amorphous InGaZnO4 of low density (4.75 g/cm³), Ga atom (bonded to 4 O; 2.43 Å from the defect) at interstitial H (charge -1; as a hydroxyl; nearest metals Ga at 2.4 Å, Zn at 2.6 Å, In at 2.6 Å, Ga at 3.0 Å and Ga at 3.1 Å)
functional: DFT (r2SCAN)
remark: such values missed their lab check; a learned potential made the glass; metals trap two of the electrons, and in HSE06 such forms are almost never as stable as charge +1; includes a lasting rearrangement of the glass
⁷¹Ga quadrupole coupling constant (C_Q): 27.3 MHz
asymmetry parameter of the nuclear quadrupole interaction: 0.46

amorphous indium gallium zinc oxide with an atomic ratio of In:Ga:Zn = 2:1:1, Ga atom (bonded to 6 O; 3.88 Å from the defect) at an O vacancy (charge +2; the missing O was bonded to 2 Ga and 1 Zn; nearest metals Zn at 2.0 Å, Ga at 2.2 Å, Ga at 2.3 Å, Ga at 2.5 Å and Ga at 3.3 Å)
functional: HSE06 on r2SCAN geometries
remark: such values missed their lab check; a learned potential made the glass
⁷¹Ga quadrupole coupling constant (C_Q): -26.1 MHz